Computed values

## La4PtNiPd2 [Pmm2]
LDA (VWN) results
remark: doubtful: it includes the strain energy of another functional's geometry
energy of mixing from La4PtPd3 and La4PtNi3 in the Pmm2 structure: 7.263 meV/atom